Simulation summary

C22H14N2 in P21/c (at 4.5 GPa) was studied in HSE06+D3(BJ), where its calculated E_g (direct) equals 2.612 eV. Mo3VS2Se6 in Pm was studied in mBEEF (remark: doubtful: it includes the strain energy of another functional's geometry), where its formation energy per atom equals -0.65 eV per atom. the Fe-Co-Pd-Ni compound Fe₃Co₃PdNi₅ in Pmm2 was studied in EAM (force field), where its average volume per atom equals 11.5 Å^3/atom. Within BLYP+D3, C6H12Se2 in P-1 (remark: doubtful) is found to have a harmonic average of the effective mass of holes over crystal directions of 4.275 m₀. Within MACE-MPA-0+D3(BJ) (machine-learned potential), the potassium lithium cadmium oxide KLiCd₃O₄ in Cm is found to have a softest optical mode frequency at q = 0 (negative if unstable) of 67.96 cm⁻¹. ordered Pt₂CdIn₀.₅Ga₀.₅ in P4/mmm was studied in PBEsol, where its average volume per atom equals 16.3 Å^3/atom. the lead scandium tantalum oxide Pb₂ScTaO₆ in Pmm2 (on the lattice of Pb2FeTaO6) was studied in HSE06, where its calculated bandgap energy equals 3.58 eV. RbTlZn2P2 in P-3m1 was studied in r2SCAN, where its formation energy per atom equals -0.35 eV per atom. the Pd-Cu-Au compound Pd₃Cu₃Au₂ in Cmmm (+2% biaxial strain in the (001) plane) was studied in LAK, where its near-Fermi-level density of states (DOS, window half-width ≈ 0.2 eV) equals 0.369 states/eV per atom. the Co-Pd-Al compound Co₂PdAl₄ in Imm2 was studied in PBEsol, where its near-Fermi-level density of states (DOS, window half-width ≈ 0.2 eV) equals 0.510 states/eV per atom, its shear modulus (VRH average) equals 52.73 GPa, its VRH-averaged elastic modulus E equals 141.0 GPa, its ν_H equals 0.337, its v_L (polycrystal) equals 5.985 km/s and its polycrystalline shear wave velocity equals 2.966 km/s. the Sr-Ir-Al-Cd compound Sr₂Ir₂Al₇Cd in P2/m was studied in HSE06, where its average volume per atom equals 20.5 Å^3/atom. Within DD-RSH-CAM, the cesium magnesium bismuth chloride CsMgBiCl₆ in P312 (at 3 GPa) is found to have a calculated bandgap energy of 6.18 eV. L12 Ru₃Nb in Pm-3m (+2.4% uniaxial strain along [110]) was studied in PET-OMat-S (machine-learned potential), where its average volume per atom equals 15.0 Å^3/atom. Within r2SCAN, the titanium indium germanide Ti₂InGe in P4/mmm is found to have a mass density of 6.798 g cm⁻³, an average nearest-neighbor distance of 2.790 Å, a cell parameter a of 2.937 Å, a cell length c of 8.021 Å and a mean distance between the germanium site and the 12 closest atoms of 2.806 Å. Within PBEsol+SOC, the calcium magnesium cobalt silicide CaMgCo₂Si₂ in P-3m1 (at 9 GPa) is found to have a calculated bandgap energy of 0.00 eV. C₃HClTe₃ in P2₁/c (at 4 GPa) was studied in r2SCAN+D3(BJ), where its average volume per atom equals 19.3 Å^3/atom.